Simulation summary

amorphous InGaZnO4 (cooled at 3 K/ps), O atom (bonded to 1 In, 1 Ga and 1 Zn; 2.64 Å from the defect) at interstitial H (charge -1; as H on metal; nearest metals Zn at 1.7 Å, Zn at 1.9 Å, In at 2.2 Å, Ga at 2.7 Å and Ga at 3.1 Å)
functional: HSE06 on r2SCAN geometries
remark: such values missed their lab check; a learned potential made the glass; usually not the lowest form at this charge; includes a lasting rearrangement of the glass
¹⁷O C_Q: 5.53 MHz

an adlayer of NH3 on Mo(321), 1.11 nm² cell
functional: harmonic free energies on rev-vdW-DF2
remark: rough, and ignores reactions
equilibrium surface density of the adlayer, 200 °C, 10 Pa NH3: 0.9 per nm²
equilibrium surface density of the adlayer, 300 °C, 10 Pa NH3: 0.0 per nm²
equilibrium surface density of the adlayer, 400 °C, 10 Pa NH3: 0.0 per nm²

WSSe on MoSe2 (bilayer, AbA BcB, Se-W-S bottom to top), stacking sequence read from the bottom up, capital letters denote anions, lattice-matched by strain
functional: rev-vdW-DF2 with spin-orbit coupling
remark: not checked against measurements
valence band maximum at the K point with respect to the top-surface vacuum level: -5.820 eV
layer 1 character of the valence-band maximum (bottom layer = 1): 1 %
layer 2 character of the valence-band maximum (bottom layer = 1): 99 %
CBM at 0.55 of Γ→K vs. vacuum (top surface): -4.796 eV
contribution of layer 1 from the bottom to the conduction band minimum: 81 %
contribution of layer 2 from the bottom to the conduction band minimum: 19 %

vacancy-compensated Cr-doped Pca2₁ ZrO2, Cr on 6.25% of cation sites and vacancies on 1.56% of O sites, σ = 0, Zr30Cr2O63 SQS (one configuration), monodomain, direction 1 = longest axis, direction 3 = +P defined from the fluorite structure
functional: DFT (PBEsol)
remark: not checked against measurements
C11: 332 GPa
C22: 362 GPa
C33: 345 GPa
C23: 123 GPa
C13: 107 GPa
C12: 138 GPa

clean Si(111)-2×2 with adatoms, band of the antisymmetric deformation of SiH3 bonded to Si (4 modes per cell) at the reacting site after the step Si2H6(g) → SiH3* + SiH3* (at an adatom and the nearest rest atom (bare Si and bare Si)), 1.5 nm² cell
functional: r2SCAN+rVV10
remark: the product may have lower forms
ω_harm (lowest mode of the band): 928 cm-1
harmonic wave number of the uppermost mode in the band: 936 cm-1

5-layer stack of BN in Ab Bc Ca Bc Ab stacking, stacking listed bottom to top, anions in uppercase
functional: r2SCAN+rVV10
remark: not checked against measurements
difference in mean electrostatic potential at the atomic sites (layer 2 minus layer 1, counted from the bottom): 143.3 mV
transferred electron density Δn from layer 1 (lower) to layer 2 (upper): -3.27 ×10¹² cm⁻²
difference in mean electrostatic potential at the atomic sites (layer 3 minus layer 2, counted from the bottom): 121.9 mV
transferred electron density Δn from layer 2 (lower) to layer 3 (upper): -3.24 ×10¹² cm⁻²
difference in mean electrostatic potential at the atomic sites (layer 4 minus layer 3, counted from the bottom): -121.9 mV
transferred electron density Δn from layer 3 (lower) to layer 4 (upper): 3.24 ×10¹² cm⁻²

Ru (P63/mmc), free-standing 2.35 nm thick (0001) film, 11 atomic layers, 300 K, current along [1-100]
functional: PBEsol on rescaled r2SCAN geometries
remark: not checked against measurements
ballistic-limit G/W: 45.2 G₀/nm
Sharvin conductance per unit area: 1.50 ×10¹⁵ S/m²
ballistic conductance per unit area relative to bulk: 1.06
conductivity normalised by its bulk value at the same constant τ: 0.931

anatase O2Ti, Cu_Ti center, charge state -1, spin state S = 1, symmetry close to D2d
functional: PBEsol on HSE06 geometries
total copper spin population: 0.91 electrons
total oxygen spin population: 1.00 electrons
total titanium spin population: 0.09 electrons

(0001) surface of β-Si3N4 covered by 6.0 NH2 and 6.0 NH per nm², reaction N-Hf(NH2)(NMe2)2* + NH3 → N-Hf(NH2)2(NMe2)* + HNMe2 (co-reactant's ligand exchange; following N-H* + Hf(NMe2)4 → N-Hf(NMe2)3* + HNMe2 and then N-Hf(NMe2)3* + NH3 → N-Hf(NH2)(NMe2)2* + HNMe2; the grafted Hf is bonded to one NH and one NH2 of the surface), cell cross-section 1.50 nm² parallel to the surface
functional: transition-state theory on ωB97M-V//r2SCAN+rVV10
remark: r2SCAN+rVV10 missed its lab check on barriers; the products lie above the transition state
log10 of the rate constant in s⁻¹ from the adsorbed state at 300 °C: 6.1
log10 of the rate constant in s⁻¹ from the adsorbed state at 400 °C: 7.2

SiO2(0001) (α-quartz) with a surface hydroxyl density of 9.7 nm⁻² in the form of geminal silanols, etch step (*O)2SiF2 + HF(g) → (*O)SiF3 + *OH (HF breaking the Si-O back bond), simulation cell with a 1.44 nm² cross-section parallel to the surface
functional: ωB97M-V//r2SCAN+rVV10
remark: r2SCAN+rVV10 missed its lab check on barriers; a higher saddle may lie on the way
activation energy from the adsorbed state: 1.58 eV
transition-state energy vs. reactants at infinite separation: 0.94 eV
activation barrier in the reverse direction: 1.04 eV

Hf-substituted rutile TiO2 (6 Hf_Ti per 8-f.u. cell), one SQS realization, zero-stress geometry, s.g. Cm, axes in the parent rutile setting with a ≤ b
functional: DFT (LDA)
remark: the same calculation in PBEsol on the r2SCAN+rVV10 structure missed its lab check
electronic dielectric constant along a: 5.13
ε∞ (E ∥ b): 5.13
ε∞ along c: 5.85

gas-phase dissociative ionization e⁻ + Hdmpd → (CH3)2CCHCCH2⁺ + CH3 + 2 e⁻, parent molecule: 2,4-dimethyl-1,3-pentadiene
functional: B2GP-PLYP-D3(BJ)//ωB97X-D3(BJ)
remark: this method's mean absolute error is over its lab check's limit
reaction threshold energy from thermochemistry at 0 K: 10.16 eV